DFT results

Formula & Method & Remark & Result \\
\hline
amorphous Ni–W–B alloy (50 at.% Ni, 22 at.% W and 28 at.% B) & r2SCAN & a learned potential made the glass; this method failed its lab check & total thermal conductivity κ$_{tot}$ at 600 K 9.46 W m⁻¹ K⁻¹ \\
amorphous Zr–Ni alloy (62 at.% Zr and 38 at.% Ni) & r2SCAN & a learned potential made the glass; this method failed its lab check & total thermal conductivity κ$_{tot}$ at 100 K 1.92 W m⁻¹ K⁻¹; total thermal conductivity κ$_{tot}$ at 150 K 2.71 W m⁻¹ K⁻¹; total thermal conductivity κ$_{tot}$ at 200 K 3.47 W m⁻¹ K⁻¹; total thermal conductivity κ$_{tot}$ at 250 K 4.21 W m⁻¹ K⁻¹; total thermal conductivity κ$_{tot}$ at 400 K 6.44 W m⁻¹ K⁻¹; total thermal conductivity κ$_{tot}$ at 500 K 7.93 W m⁻¹ K⁻¹ \\